With a learned potential, on a structure that it relaxed and DFT didn't, we obtain for YRu2Si2 (space group I4/mmm) (partner: Mg(0001)) a work of adhesion to Mg(0001) from a machine-learning potential (structure relaxed with the potential, not with DFT) of 2.16 J m-2 and a wetting ratio with Mg(0001) from a machine-learned potential (structure relaxed with that potential, not with DFT) of 1.67.